First-principles data

Pb<sub>2</sub>PdBr<sub>6</sub> (P2<sub>1</sub>/c)
functional: r2SCAN+rVV10
average volume per atom: 29.1 Å³ per atom

Fr2PoBr4Cl2 (I4/mmm)
functional: r2SCAN+rVV10
valence-band hole effective mass within the ab plane: 1.2 m_0
hole effective mass along c: 27 m_0